Computed values

compound & space group & case & method & remark & principal ²⁷Al hyperfine value (smallest in size) [MHz] & principal ²⁷Al hyperfine value (middle in size) [MHz] & principal ²⁷Al hyperfine value (largest in size) [MHz] \\
\hline
wurtzite AlN & No. 186 & nearest-neighbor Li_Al–Hf_Al pair, charge +1, spin 1, about Cs symmetry, nucleus: Al with 4 N at 1.87 to 1.91 Å, 1.91 Å from the atom with the most spin, mean of 2 alike & HSE06 & the isotropic part lacks core polarization & -10.6 & -12.8 & -13.1 \\
α-Al2O3 & - & point defect Sc_Al, charge +1, spin 1/2, about C1 symmetry, nucleus: Al with 6 O at 1.82 to 1.99 Å, 1.86 Å from the atom with the most spin & HSE06 & the isotropic part lacks core polarization & -23.2 & -25.5 & -25.7 \\